DFT results

crystal	symmetry	functional	remark	E − E(Imm2) [meV atom⁻¹]
stannous sulfide	P63mc	DFT-LDA	doubtful: it includes the strain energy of another functional's geometry	143.7